Computed values

Within RPBE//rev-vdW-DF2, CH₃CH₂I(a) → CH₃CHI(a) + H(a) on the Mo(110) facet (remark: the path may rise further; only an estimate, as no saddle converged; a reactant or product has no intact minimum; further bonds break past the saddle) is found to have an activation barrier relative to the adsorbed reactant of 0.70 eV and a transition-state energy relative to the gas-phase reactant of 0.14 eV. breakdown of CH₃CC already adsorbed on ruthenium (10-11) into CH₃C* and adsorbed C was studied in RPBE//rev-vdW-DF2, where its activation barrier relative to the adsorbed reactant equals 0.67 eV. the reaction Rh(cod)(Cp)* → Rh(cyclo[CH2CH2CHCHCH2CHCHCH])(Cp)* + H* on Rh(111) precovered with 1.3 (Cp) per nm² (1.57 nm² cell, cod: 1,5-cyclooctadiene) was studied in r²SCAN+rVV10//rev-vdW-DF2 (remark: the same calculation in rev-vdW-DF2 missed its lab check on clean surfaces' barriers; the slab's lower magnetic state isn't used), where its activation barrier relative to the adsorbed reactant equals 0.76 eV and its ETS(covered) − ETS(clean), both relative to the gas phase equals 0.25 eV.